{"formula": "N2H4 + chlorinated monoclinic HfO2(-111) system with 2.3 terminal and 6.9 bridging Cl per nm²", "case": "non-dissociative adsorption, θ = 0.76 nm⁻²", "xc": "ωB97M-V//r²SCAN+rVV10", "remark": "not checked against measurements", "adsorption energy E_ads (negative = exothermic) [eV]": -0.72}
{"formula": "TiCl4 on Si0.5Ge0.5(100) where every dimer has OH on its Si atom and H on its Ge atom, these alternating sides along the row", "case": "non-dissociative adsorption, θ = 0.82 nm⁻²", "xc": "RPA+rSE@PBEsol//r²SCAN+rVV10", "remark": "not checked against measurements; one random arrangement of the alloy", "adsorption energy E_ads (negative = exothermic) [eV]": -1.16}